{"formula": "outward diffusion of H at the TiN(100) surface", "case": "the most weakly bound atom of an adsorbed layer of 9.8 H atoms/nm² (7 per cell), with the others left on the surface, from its most stable site up to 2.15 Å deep to that on the surface", "xc": "RPBE on rescaled rev-vdW-DF2 geometries", "remark": "not checked against measurements; metastable, as a structure with two adatoms bonded lies lower; the saddle leads to a state with another adatom moved; not the effective barrier, as the route passes a lower minimum that would trap the atom", "energy of the saddle point relative to the starting site (without zero-point energy) [eV]": 0.84}
{"formula": "inward migration of oxygen at the Al/Ni-terminated (110) surface of NiAl", "case": "the most weakly bound atom of an adsorbed layer of 5.7 O atoms/nm² (4 per cell), with the others left on the surface, from its most stable site up to 2.15 Å deep to that 2.15 to 4.3 Å deep", "xc": "BEEF-vdW on rescaled rev-vdW-DF2 geometries", "remark": "not checked against measurements; not the effective barrier, as the route passes a lower minimum that would trap the atom", "energy of the saddle point relative to the starting site (without zero-point energy) [eV]": 1.14}
{"formula": "inward migration of nitrogen at the Al/Rh-terminated (110) surface of RhAl", "case": "the most weakly bound atom of an adsorbed layer of 5.3 N atoms/nm² (4 per cell), with the others left on the surface, from its most stable site up to 2.15 Å deep to that 2.15 to 4.3 Å deep", "xc": "RPBE on rescaled rev-vdW-DF2 geometries", "remark": "not checked against measurements; not the effective barrier, as the route passes a lower minimum that would trap the atom", "energy of the saddle point relative to the starting site (without zero-point energy) [eV]": 1.66}
{"formula": "nitrogen ingress at the (100) face of copper", "case": "the most weakly bound atom of an adsorbed layer of 5.1 N atoms/nm² (3 per cell), with the others left on the surface, from its most stable site up to 2.15 Å deep to that 2.15 to 4.3 Å deep", "xc": "RPBE on rescaled rev-vdW-DF2 geometries", "remark": "not checked against measurements; not the effective barrier, as the route passes a lower minimum that would trap the atom", "energy of the saddle point relative to the starting site (without zero-point energy) [eV]": 1.19}
{"formula": "outward diffusion of S at the Si-terminated PtSi(011) surface", "case": "axes b < a < c, 1.3 S atoms/nm², from its most stable site 2.37 to 4.73 Å deep to that up to 2.37 Å deep", "xc": "r²SCAN+rVV10 on rescaled rev-vdW-DF2 geometries", "remark": "not checked against measurements; metastable, as a structure with a displaced host atom lies lower; the saddle leads to a state with a displaced host atom; not the effective barrier, as the route passes a lower minimum that would trap the atom", "energy of the saddle point relative to the starting site (without zero-point energy) [eV]": 0.49}
{"formula": "outward diffusion of Cl at the Si-terminated TaSi2(10-12) surface", "case": "1.0 Cl atoms/nm², from its most stable site 2.15 to 4.3 Å deep to that up to 2.15 Å deep", "xc": "r²SCAN+rVV10 on rescaled rev-vdW-DF2 geometries", "remark": "not checked against measurements; metastable, as a structure with a displaced host atom lies over 1 eV lower; the saddle leads to a state with a displaced host atom; not the effective barrier, as the route passes a lower minimum that would trap the atom", "energy of the saddle point relative to the starting site (without zero-point energy) [eV]": 0.01}
{"formula": "N diffusion toward the bulk at the tetragonal WSi2(112) surface with Si termination", "case": "the most weakly bound atom of an adsorbed layer of 4.8 N atoms/nm² (4 per cell), with the others left on the surface, from its most stable site up to 2.15 Å deep to that 2.15 to 4.3 Å deep", "xc": "RPBE on rescaled rev-vdW-DF2 geometries", "remark": "not checked against measurements; not the effective barrier, as the route passes a lower minimum that would trap the atom", "energy of the saddle point relative to the starting site (without zero-point energy) [eV]": 1.88}
{"formula": "inward diffusion of O at the Si-terminated NiSi2(111) surface", "case": "the most weakly bound atom of an adsorbed layer of 5.9 O atoms/nm² (3 per cell), with the others left on the surface, from its most stable site on the surface to that up to 2.58 Å deep", "xc": "BEEF-vdW on rescaled rev-vdW-DF2 geometries", "remark": "not checked against measurements; the layer reconstructs the surface, and other reconstructions may be lower; metastable, as a structure with a displaced host atom lies lower; the saddle leads to a state with a displaced host atom; not the effective barrier, as the route passes a lower minimum that would trap the atom", "energy of the saddle point relative to the starting site (without zero-point energy) [eV]": 1.09}
{"formula": "O in-diffusion at Si-terminated ZrSi2(021)", "case": "axes c < a < b, 1.6 O atoms/nm², from its most stable site up to 2.58 Å deep to that 2.58 to 5.16 Å deep", "xc": "RPBE on rescaled rev-vdW-DF2 geometries", "remark": "not checked against measurements; not the effective barrier, as the route passes a lower minimum that would trap the atom", "energy of the saddle point relative to the starting site (without zero-point energy) [eV]": 1.08}
{"formula": "outward diffusion of F at the Ru/Si-terminated CsCl-type RuSi(110) surface", "case": "the most weakly bound atom of an adsorbed layer of 9.6 F atoms/nm² (7 per cell), with the others left on the surface, from its most stable site up to 2.15 Å deep to that on the surface", "xc": "rev-vdW-DF2", "remark": "not checked against measurements; a host atom moved far off its site; metastable, as a structure with a displaced host atom lies over 1 eV lower; the saddle leads to a state with a displaced host atom; not the effective barrier, as the route passes a lower minimum that would trap the atom", "energy of the saddle point relative to the starting site (without zero-point energy) [eV]": 0.18}
{"formula": "nitrogen ingress at the (111) face of iridium", "case": "1.7 N atoms/nm², from its most stable site up to 2.15 Å deep to that 2.15 to 4.3 Å deep", "xc": "r²SCAN+rVV10 on rescaled rev-vdW-DF2 geometries", "remark": "not checked against measurements; not the effective barrier, as the route passes a lower minimum that would trap the atom", "energy of the saddle point relative to the starting site (without zero-point energy) [eV]": 3.65}
{"formula": "outward O diffusion at the mixed Mo/Si-terminated (110) surface of tetragonal MoSi2", "case": "the most weakly bound atom of an adsorbed layer of 9.3 O atoms/nm² (5 per cell), with the others left on the surface, from its most stable site 2.15 to 4.3 Å deep to that up to 2.15 Å deep", "xc": "rev-vdW-DF2", "remark": "not checked against measurements; the saddle leads to a state with a displaced host atom; not the effective barrier, as the route passes a lower minimum that would trap the atom", "energy of the saddle point relative to the starting site (without zero-point energy) [eV]": 0.37}
{"formula": "F diffusion toward the bulk at the N-terminated (10-11) face of ε-phase TaN", "case": "1.2 F atoms/nm², from its most stable site up to 2.15 Å deep to that 2.15 to 4.3 Å deep", "xc": "BEEF-vdW on rescaled rev-vdW-DF2 geometries", "remark": "not checked against measurements; metastable, as a structure with a displaced host atom lies lower; the saddle leads to a state with a displaced host atom; not the effective barrier, as the route passes a lower minimum that would trap the atom", "energy of the saddle point relative to the starting site (without zero-point energy) [eV]": 2.08}
{"formula": "inward migration of N at Si-terminated C49-TiSi2(021)", "case": "axes a < c < b, the most weakly bound atom of an adsorbed layer of 9.8 N atoms/nm² (8 per cell), with the others left on the surface, from its most stable site on the surface to that up to 2.37 Å deep", "xc": "r²SCAN+rVV10 on rescaled rev-vdW-DF2 geometries", "remark": "not checked against measurements; the real surface would probably be partly covered by its own adatoms; the layer reconstructs the surface, and other reconstructions may be lower; metastable, as a structure with one of the layer's atoms under the surface lies lower; a lower route may have been missed; the highest saddle may be that of a move along the surface; not the effective barrier, as the route passes a lower minimum that would trap the atom", "energy of the saddle point relative to the starting site (without zero-point energy) [eV]": 0.39}
{"formula": "outward migration of oxygen at the Rh(211) stepped surface", "case": "the most weakly bound atom of an adsorbed layer of 9.9 O atoms/nm² (7 per cell), with the others left on the surface, from its most stable site 2.15 to 4.3 Å deep to that up to 2.15 Å deep", "xc": "BEEF-vdW on rescaled rev-vdW-DF2 geometries", "remark": "not checked against measurements; a whole plane shifted sideways, so it may depend on the slab's size; a lower route may have been missed; not the effective barrier, as the route passes a lower minimum that would trap the atom", "energy of the saddle point relative to the starting site (without zero-point energy) [eV]": 1.28}
{"formula": "inward migration of fluorine at the Co/Si-terminated (100) surface of CoSi", "case": "the most weakly bound atom of an adsorbed layer of 5.1 F atoms/nm² (4 per cell), with the others left on the surface, from its most stable site up to 2.15 Å deep to that 2.15 to 4.3 Å deep", "xc": "rev-vdW-DF2", "remark": "not checked against measurements; the saddle leads to a state with a displaced host atom; not the effective barrier, as the route passes a lower minimum that would trap the atom", "energy of the saddle point relative to the starting site (without zero-point energy) [eV]": 1.44}
{"formula": "fluorine ingress at the (111) face of palladium", "case": "the most weakly bound atom of an adsorbed layer of 10.1 F atoms/nm² (6 per cell), with the others left on the surface, from its most stable site on the surface to that up to 2.15 Å deep", "xc": "rev-vdW-DF2", "remark": "not checked against measurements; metastable, as a structure with a displaced host atom lies lower; the saddle leads to a state with a displaced host atom; not the effective barrier, as the route passes a lower minimum that would trap the atom", "energy of the saddle point relative to the starting site (without zero-point energy) [eV]": 0.54}
{"formula": "outward N diffusion at Al3Ti(110) (Al-terminated)", "case": "the most weakly bound atom of an adsorbed layer of 10.0 N atoms/nm² (7 per cell), with the others left on the surface, from its most stable site 2.15 to 5 Å deep to that up to 2.15 Å deep", "xc": "rev-vdW-DF2", "remark": "not checked against measurements; the layer reconstructs the surface, and other reconstructions may be lower; a whole plane shifted sideways, so it may depend on the slab's size; the saddle leads to a state with a displaced host atom; not the effective barrier, as the route passes a lower minimum that would trap the atom", "energy of the saddle point relative to the starting site (without zero-point energy) [eV]": 0.79}
{"formula": "outward migration of silicon at the Al/Sc-terminated (111) surface of Al3Sc", "case": "1.1 Si atoms/nm², from its most stable site up to 2.15 Å deep to that on the surface", "xc": "BEEF-vdW on rescaled rev-vdW-DF2 geometries", "remark": "not checked against measurements; metastable, as a structure with a displaced host atom lies lower; the saddle leads to a state with a displaced host atom; not the effective barrier, as the route passes a lower minimum that would trap the atom", "energy of the saddle point relative to the starting site (without zero-point energy) [eV]": 0.08}
{"formula": "inward migration of sulfur at the Al/Ru-terminated (110) surface of RuAl", "case": "1.3 S atoms/nm², from its most stable site up to 2.15 Å deep to that 2.15 to 4.3 Å deep", "xc": "RPBE on rescaled rev-vdW-DF2 geometries", "remark": "not checked against measurements; metastable, as a structure with a displaced host atom lies over 1 eV lower; the saddle leads to a state with a displaced host atom; not the effective barrier, as the route passes a lower minimum that would trap the atom", "energy of the saddle point relative to the starting site (without zero-point energy) [eV]": 0.08}
{"formula": "inward migration of fluorine at the Ni/Si-terminated (010) surface of NiSi", "case": "axes b < a < c, 1.7 F atoms/nm², from its most stable site up to 2.15 Å deep to that 2.15 to 4.3 Å deep", "xc": "r²SCAN+rVV10 on rescaled rev-vdW-DF2 geometries", "remark": "not checked against measurements; metastable, as a structure with a displaced host atom lies lower; a lower route may have been missed; the saddle leads to a state with a displaced host atom; not the effective barrier, as the route passes a lower minimum that would trap the atom", "energy of the saddle point relative to the starting site (without zero-point energy) [eV]": 0.73}